First-principles data

According to r2SCAN, diffusion of the interstitial N along the coincidence interface of C54 TiSi2(001) with Ru(0001) (matched at 1:3 surface cells, rotated by 29.9°, Ru strained by 2% and 1.4%, with a the shortest axis and c the longest) (remark: this method missed its lab check; an idealized interface) has a ΔEm ([110]) of 0.73 eV, an in-plane migration barrier perpendicular to [110] of 0.89 eV, a lowest-direction migration energy relative to bulk of -0.20 eV and a migration barrier in the easiest direction minus the bulk's, plus the segregation energy of -0.54 eV.